PBE0-D3(BJ) run on the gas-phase reaction La(SMe)3 → La(SMe)2 + SMe finished: initial-state La-S bond length for the ligand that is lost = 2.665 Å, total WMBO to the leaving ligand = 1.04, inverse compliance constant of the breaking bond = 144 N/m, net Bader charge on the leaving group in the reactant = -0.63 e, electronic dissociation energy to unrelaxed fragments = 387 kJ/mol